Calculations on gaseous HfCpCl (name: chloro(cyclopentadienyl)hafnium) with binary-encounter-Bethe (BEB) theory on Hartree-Fock orbitals with an ωB97M-V threshold (remark: not checked against measurements; Hartree-Fock's electronic state may differ from DFT's; a ground state's spin is unsure; spin-contaminated) yield a total electron-impact ionization cross section at 50 eV of 18.3 Å², a total electron-impact ionization cross section at 70 eV of 18.9 Å², a total electron-impact ionization cross section at 100 eV of 18.0 Å², a total electron-impact ionization cross section at 200 eV of 14.0 Å², a total electron-impact ionization cross section at 500 eV of 8.09 Å² and a total electron-impact ionization cross section at 1000 eV of 4.88 Å². Calculations on gaseous TaCl(OMe) (name: chloro(methoxo)tantalum) with binary-encounter-Bethe (BEB) theory on Hartree-Fock orbitals with an ωB97M-V threshold (remark: not checked against measurements; Hartree-Fock's electronic state may differ from DFT's; a ground state's spin is unsure; spin-contaminated) yield a total electron-impact ionization cross section at 50 eV of 11.9 Å², a total electron-impact ionization cross section at 70 eV of 12.4 Å², a total electron-impact ionization cross section at 100 eV of 12.0 Å², a total electron-impact ionization cross section at 200 eV of 9.52 Å², a total electron-impact ionization cross section at 500 eV of 5.59 Å² and a total electron-impact ionization cross section at 1000 eV of 3.39 Å². With binary-encounter-Bethe (BEB) theory on Hartree-Fock orbitals with an ωB97M-V threshold, we obtain for gaseous ZnEt2(NCMe) (name: (acetonitrile)diethylzinc) (remark: not checked against measurements) a total electron-impact ionization cross section at 50 eV of 19.4 Å², a total electron-impact ionization cross section at 70 eV of 20.7 Å², a total electron-impact ionization cross section at 100 eV of 20.3 Å², a total electron-impact ionization cross section at 200 eV of 16.4 Å², a total electron-impact ionization cross section at 500 eV of 9.95 Å² and a total electron-impact ionization cross section at 1000 eV of 6.16 Å². Calculations on gaseous Ni(NMe2)2 (name: bis(dimethylamido)nickel) with binary-encounter-Bethe (BEB) theory on Hartree-Fock orbitals with an ωB97M-V threshold (remark: not checked against measurements; its ionization threshold is unsure; Hartree-Fock's electronic state may differ from DFT's; a ground state's spin is unsure) yield a total electron-impact ionization cross section at 50 eV of 17.0 Å², a total electron-impact ionization cross section at 70 eV of 18.3 Å², a total electron-impact ionization cross section at 100 eV of 18.1 Å², a total electron-impact ionization cross section at 200 eV of 14.9 Å², a total electron-impact ionization cross section at 500 eV of 9.11 Å² and a total electron-impact ionization cross section at 1000 eV of 5.64 Å². With binary-encounter-Bethe (BEB) theory on Hartree-Fock orbitals with an ωB97M-V threshold, we obtain for gaseous RhCp2 (name: bis(cyclopentadienyl)rhodium) (remark: not checked against measurements; Hartree-Fock's electronic state may differ from DFT's) a total electron-impact ionization cross section at 50 eV of 26.0 Å², a total electron-impact ionization cross section at 70 eV of 27.5 Å², a total electron-impact ionization cross section at 100 eV of 26.8 Å², a total electron-impact ionization cross section at 200 eV of 21.4 Å², a total electron-impact ionization cross section at 500 eV of 12.6 Å² and a total electron-impact ionization cross section at 1000 eV of 7.69 Å². Calculations on gaseous Sn(tBu) (name: (tert-butyl)tin) with binary-encounter-Bethe (BEB) theory on Hartree-Fock orbitals with an ωB97M-V threshold (remark: not checked against measurements) yield a total electron-impact ionization cross section at 50 eV of 15.4 Å², a total electron-impact ionization cross section at 70 eV of 15.7 Å², a total electron-impact ionization cross section at 100 eV of 14.7 Å², a total electron-impact ionization cross section at 200 eV of 11.2 Å², a total electron-impact ionization cross section at 500 eV of 6.34 Å² and a total electron-impact ionization cross section at 1000 eV of 3.79 Å². Calculations on gaseous Zn(OH)(iPr-amd) (name: (N,N'-diisopropylacetamidinato)(hydroxo)zinc) with binary-encounter-Bethe (BEB) theory on Hartree-Fock orbitals with an ωB97M-V threshold (remark: not checked against measurements) yield a total electron-impact ionization cross section at 50 eV of 25.3 Å², a total electron-impact ionization cross section at 70 eV of 27.5 Å², a total electron-impact ionization cross section at 100 eV of 27.4 Å², a total electron-impact ionization cross section at 200 eV of 22.6 Å², a total electron-impact ionization cross section at 500 eV of 13.8 Å² and a total electron-impact ionization cross section at 1000 eV of 8.54 Å². With binary-encounter-Bethe (BEB) theory on Hartree-Fock orbitals with an ωB97M-V threshold, we obtain for gaseous AlH(AsH3) (name: (arsine)hydridoaluminium) (remark: not checked against measurements) a total electron-impact ionization cross section at 50 eV of 10.2 Å², a total electron-impact ionization cross section at 70 eV of 9.74 Å², a total electron-impact ionization cross section at 100 eV of 8.72 Å², a total electron-impact ionization cross section at 200 eV of 6.16 Å², a total electron-impact ionization cross section at 500 eV of 3.31 Å² and a total electron-impact ionization cross section at 1000 eV of 1.93 Å². Calculations on gaseous Ru(dmpd) (name: (2,4-dimethylpentadienyl)ruthenium) with binary-encounter-Bethe (BEB) theory on Hartree-Fock orbitals with an ωB97M-V threshold (remark: not checked against measurements; Hartree-Fock's electronic state may differ from DFT's) yield a total electron-impact ionization cross section at 50 eV of 22.6 Å², a total electron-impact ionization cross section at 70 eV of 23.7 Å², a total electron-impact ionization cross section at 100 eV of 23.0 Å², a total electron-impact ionization cross section at 200 eV of 18.2 Å², a total electron-impact ionization cross section at 500 eV of 10.7 Å² and a total electron-impact ionization cross section at 1000 eV of 6.50 Å². With binary-encounter-Bethe (BEB) theory on Hartree-Fock orbitals with an ωB97M-V threshold, we obtain for gaseous Mo(MeCp)2 (name: bis(methylcyclopentadienyl)molybdenum) (remark: not checked against measurements; Hartree-Fock's electronic state may differ from DFT's) a total electron-impact ionization cross section at 50 eV of 31.2 Å², a total electron-impact ionization cross section at 70 eV of 32.8 Å², a total electron-impact ionization cross section at 100 eV of 31.8 Å², a total electron-impact ionization cross section at 200 eV of 25.0 Å², a total electron-impact ionization cross section at 500 eV of 14.6 Å² and a total electron-impact ionization cross section at 1000 eV of 8.86 Å². Calculations on gaseous TaF (name: tantalum monofluoride) with binary-encounter-Bethe (BEB) theory on Hartree-Fock orbitals with an ωB97M-V threshold (remark: not checked against measurements; its ionization threshold is unsure; Hartree-Fock's electronic state may differ from DFT's) yield a total electron-impact ionization cross section at 50 eV of 6.17 Å², a total electron-impact ionization cross section at 70 eV of 6.28 Å², a total electron-impact ionization cross section at 100 eV of 6.01 Å², a total electron-impact ionization cross section at 200 eV of 4.79 Å², a total electron-impact ionization cross section at 500 eV of 2.88 Å² and a total electron-impact ionization cross section at 1000 eV of 1.77 Å². With binary-encounter-Bethe (BEB) theory on Hartree-Fock orbitals with an ωB97M-V threshold, we obtain for gaseous Te(NMe2)2 (name: bis(dimethylamido)tellurium) (remark: not checked against measurements) a total electron-impact ionization cross section at 50 eV of 19.3 Å², a total electron-impact ionization cross section at 70 eV of 20.2 Å², a total electron-impact ionization cross section at 100 eV of 19.5 Å², a total electron-impact ionization cross section at 200 eV of 15.2 Å², a total electron-impact ionization cross section at 500 eV of 8.83 Å² and a total electron-impact ionization cross section at 1000 eV of 5.32 Å². With binary-encounter-Bethe (BEB) theory on Hartree-Fock orbitals with an ωB97M-V threshold, we obtain for gaseous GaMe(SMe) (name: (methanethiolato)(methyl)gallium) (remark: not checked against measurements) a total electron-impact ionization cross section at 50 eV of 12.6 Å², a total electron-impact ionization cross section at 70 eV of 13.0 Å², a total electron-impact ionization cross section at 100 eV of 12.4 Å², a total electron-impact ionization cross section at 200 eV of 9.65 Å², a total electron-impact ionization cross section at 500 eV of 5.71 Å² and a total electron-impact ionization cross section at 1000 eV of 3.51 Å². Calculations on gaseous Co(EtCp)2 (name: bis(ethylcyclopentadienyl)cobalt) with binary-encounter-Bethe (BEB) theory on Hartree-Fock orbitals with an ωB97M-V threshold (remark: not checked against measurements; its ionization threshold is unsure; Hartree-Fock's electronic state may differ from DFT's) yield a total electron-impact ionization cross section at 50 eV of 30.8 Å², a total electron-impact ionization cross section at 70 eV of 33.2 Å², a total electron-impact ionization cross section at 100 eV of 32.9 Å², a total electron-impact ionization cross section at 200 eV of 26.9 Å², a total electron-impact ionization cross section at 500 eV of 16.2 Å² and a total electron-impact ionization cross section at 1000 eV of 9.97 Å². Calculations on gaseous TaHCl3 (name: trichlorohydridotantalum) with binary-encounter-Bethe (BEB) theory on Hartree-Fock orbitals with an ωB97M-V threshold (remark: not checked against measurements; Hartree-Fock's electronic state may differ from DFT's) yield a total electron-impact ionization cross section at 50 eV of 12.8 Å², a total electron-impact ionization cross section at 70 eV of 13.5 Å², a total electron-impact ionization cross section at 100 eV of 13.0 Å², a total electron-impact ionization cross section at 200 eV of 10.1 Å², a total electron-impact ionization cross section at 500 eV of 5.87 Å² and a total electron-impact ionization cross section at 1000 eV of 3.53 Å². Calculations on gaseous Ti(OEt)2 (name: diethoxotitanium) with binary-encounter-Bethe (BEB) theory on Hartree-Fock orbitals with an ωB97M-V threshold (remark: not checked against measurements; Hartree-Fock's electronic state may differ from DFT's) yield a total electron-impact ionization cross section at 50 eV of 16.0 Å², a total electron-impact ionization cross section at 70 eV of 17.3 Å², a total electron-impact ionization cross section at 100 eV of 17.2 Å², a total electron-impact ionization cross section at 200 eV of 14.1 Å², a total electron-impact ionization cross section at 500 eV of 8.49 Å² and a total electron-impact ionization cross section at 1000 eV of 5.20 Å². Calculations on gaseous TiCl(NMe2)2 (name: chlorobis(dimethylamido)titanium) with binary-encounter-Bethe (BEB) theory on Hartree-Fock orbitals with an ωB97M-V threshold (remark: not checked against measurements; Hartree-Fock's electronic state may differ from DFT's) yield a total electron-impact ionization cross section at 50 eV of 20.4 Å², a total electron-impact ionization cross section at 70 eV of 21.8 Å², a total electron-impact ionization cross section at 100 eV of 21.3 Å², a total electron-impact ionization cross section at 200 eV of 17.0 Å², a total electron-impact ionization cross section at 500 eV of 10.1 Å² and a total electron-impact ionization cross section at 1000 eV of 6.11 Å². Calculations on gaseous SiH(NEt2)2 (name: bis(diethylamido)hydridosilicon) with binary-encounter-Bethe (BEB) theory on Hartree-Fock orbitals with an ωB97M-V threshold (remark: not checked against measurements) yield a total electron-impact ionization cross section at 50 eV of 27.3 Å², a total electron-impact ionization cross section at 70 eV of 29.0 Å², a total electron-impact ionization cross section at 100 eV of 28.2 Å², a total electron-impact ionization cross section at 200 eV of 22.3 Å², a total electron-impact ionization cross section at 500 eV of 13.0 Å² and a total electron-impact ionization cross section at 1000 eV of 7.88 Å². Calculations on gaseous Sn(tBu)(NMe2)2 (name: (tert-butyl)bis(dimethylamido)tin) with binary-encounter-Bethe (BEB) theory on Hartree-Fock orbitals with an ωB97M-V threshold (remark: not checked against measurements) yield a total electron-impact ionization cross section at 50 eV of 28.6 Å², a total electron-impact ionization cross section at 70 eV of 30.2 Å², a total electron-impact ionization cross section at 100 eV of 29.3 Å², a total electron-impact ionization cross section at 200 eV of 23.0 Å², a total electron-impact ionization cross section at 500 eV of 13.4 Å² and a total electron-impact ionization cross section at 1000 eV of 8.08 Å². With binary-encounter-Bethe (BEB) theory on Hartree-Fock orbitals with an ωB97M-V threshold, we obtain for gaseous Zn(Me-amd) (name: (N,N'-dimethylacetamidinato)zinc) (remark: not checked against measurements) a total electron-impact ionization cross section at 50 eV of 15.8 Å², a total electron-impact ionization cross section at 70 eV of 16.9 Å², a total electron-impact ionization cross section at 100 eV of 16.6 Å², a total electron-impact ionization cross section at 200 eV of 13.6 Å², a total electron-impact ionization cross section at 500 eV of 8.32 Å² and a total electron-impact ionization cross section at 1000 eV of 5.18 Å². Calculations on gaseous GaMe2(NMe2) (name: (dimethylamido)dimethylgallium) with binary-encounter-Bethe (BEB) theory on Hartree-Fock orbitals with an ωB97M-V threshold (remark: not checked against measurements) yield a total electron-impact ionization cross section at 50 eV of 15.9 Å², a total electron-impact ionization cross section at 70 eV of 16.9 Å², a total electron-impact ionization cross section at 100 eV of 16.5 Å², a total electron-impact ionization cross section at 200 eV of 13.2 Å², a total electron-impact ionization cross section at 500 eV of 7.93 Å² and a total electron-impact ionization cross section at 1000 eV of 4.89 Å². Calculations on gaseous InMe2(Me-amd) (name: (N,N'-dimethylacetamidinato)dimethylindium) with binary-encounter-Bethe (BEB) theory on Hartree-Fock orbitals with an ωB97M-V threshold (remark: not checked against measurements) yield a total electron-impact ionization cross section at 50 eV of 22.6 Å², a total electron-impact ionization cross section at 70 eV of 24.1 Å², a total electron-impact ionization cross section at 100 eV of 23.7 Å², a total electron-impact ionization cross section at 200 eV of 19.1 Å², a total electron-impact ionization cross section at 500 eV of 11.4 Å² and a total electron-impact ionization cross section at 1000 eV of 6.97 Å². With binary-encounter-Bethe (BEB) theory on Hartree-Fock orbitals with an ωB97M-V threshold, we obtain for gaseous Sb(NMe2)3 (name: tris(dimethylamido)antimony) (remark: not checked against measurements) a total electron-impact ionization cross section at 50 eV of 26.0 Å², a total electron-impact ionization cross section at 70 eV of 27.5 Å², a total electron-impact ionization cross section at 100 eV of 26.7 Å², a total electron-impact ionization cross section at 200 eV of 21.1 Å², a total electron-impact ionization cross section at 500 eV of 12.3 Å² and a total electron-impact ionization cross section at 1000 eV of 7.44 Å². With binary-encounter-Bethe (BEB) theory on Hartree-Fock orbitals with an ωB97M-V threshold, we obtain for gaseous TaF2(OH) (name: difluoro(hydroxo)tantalum) (remark: not checked against measurements; Hartree-Fock's electronic state may differ from DFT's) a total electron-impact ionization cross section at 50 eV of 7.07 Å², a total electron-impact ionization cross section at 70 eV of 7.81 Å², a total electron-impact ionization cross section at 100 eV of 7.98 Å², a total electron-impact ionization cross section at 200 eV of 6.89 Å², a total electron-impact ionization cross section at 500 eV of 4.38 Å² and a total electron-impact ionization cross section at 1000 eV of 2.74 Å².